Formula, Space group, Method, Result
lead(II) zirconate, Ima2, PBEsol, E_form -2.53 eV atom⁻¹
Li-doped CuI (10^18.5 cm⁻³) grown at 350 °C with an anion share of 0.75, -, HSE (33% exact exchange) defect energies in mass action, log₁₀(p/cm⁻³) 20.12; log10 of the solubility limit in cm⁻³ 20.73; dopant chemical potential relative to saturation -0.276 eV